formula & space group & case & theory & result \\
\hline
Ta2GaCl6 & No. 12 & - & r2SCAN+rVV10 & cell volume per atom 23.1 A^3/atom \\
TaNb2Ni2Al7 & No. 8 & +1.5% uniaxial strain along [010] & PBEsol & cell volume per atom 15.0 A^3/atom \\
CsRbO8BrCl & No. 160 & - & PBEsol & cell volume per atom 19.0 A^3/atom \\
Hf3Nb3Ir2 & No. 25 & - & PBEsol+DMFT & maximum long-time d-shell magnetic moment in the paramagnetic phase 0.062 μ_B; instantaneous d-shell moment (maximum over sites) 1.733 μ_B; effective mass enhancement 1.044 \\